Computed values

Q: What does HISS give for TiSc4N4 (I4/m)?
A: The N(E) within ~0.2 eV of E_F is 0.284 states/eV per atom.

Task: estimate the optB86b-vdW result for Hf3SSe2Te3 (P3m1).
Answer: N(E) within ~0.2 eV of E_F 0.207 states/eV per atom

Task: estimate the PBEsol result for AgPdAu6 (I4/mmm) (remark: doubtful).
Answer: N(E) within ~0.2 eV of E_F 0.325 states/eV per atom

Q: What does WC give for rutile-type RuO2 ((110) plane strained biaxially by +1.5%)?
A: The N(E) within ~0.2 eV of E_F is 0.595 states/eV per atom.

Q: What does revTPSS give for AlSn3Cu2 (Fmm2) (-3.6% uniaxial strain along [010])?
A: The N(E) within ~0.2 eV of E_F is 0.363 states/eV per atom.

Task: estimate the PBEsol result for Cr3Ta4 (I4/mmm) (cell parameters taken from Ta4Mo3).
Answer: N(E) within ~0.2 eV of E_F 1.325 states/eV per atom

Task: estimate the r²SCAN result for NiCoYB2 (I-4m2).
Answer: N(E) within ~0.2 eV of E_F 0.425 states/eV per atom, Drude ħω_p (rms average over x, y and z) 4.495 eV, ab-plane unscreened plasma frequency 4.195 eV, c-axis Drude plasma frequency 5.042 eV, direction-averaged resistivity scaling figure of merit (ρ_0λ) 12.50 10⁻¹⁶ Ω m² and (ρλ)_ab 13.29 10⁻¹⁶ Ω m²

Task: estimate the r2SCAN+D3(BJ)+SOC result for Cu3Ge (Pm-3m).
Answer: N(E) within ~0.2 eV of E_F 0.289 states/eV per atom and mean Fermi velocity ⟨v_F⟩ 10.38 10⁵ m/s

Task: estimate the r²SCAN result for NbMo2Se2Te4 (P3m1) (-4.5% biaxial strain in the (0001) plane, other dimensions held).
Answer: N(E) within ~0.2 eV of E_F 0.429 states/eV per atom

Task: estimate the BEEF-vdW result for In3AlSb2As2 (R3m) (-1.2% biaxial strain in the (0001) plane).
Answer: N(E) within ~0.2 eV of E_F 0.046 states/eV per atom, strain-induced change in total energy 2.577 meV/atom and mean in-plane stress σ_∥ (positive = tensile) -1.096 GPa

Q: What does rev-vdW-DF2 give for HfSTe (R-3m)?
A: The N(E) within ~0.2 eV of E_F is 0.217 states/eV per atom.

Task: estimate the r²SCAN result for Zn2CuGe (Pmm2).
Answer: N(E) within ~0.2 eV of E_F 0.274 states/eV per atom, mean Fermi velocity ⟨v_F⟩ 9.673 10⁵ m/s, Drude ħω_p (rms average over x, y and z) 7.777 eV and direction-averaged resistivity scaling figure of merit (ρ_0λ) 9.410 10⁻¹⁶ Ω m²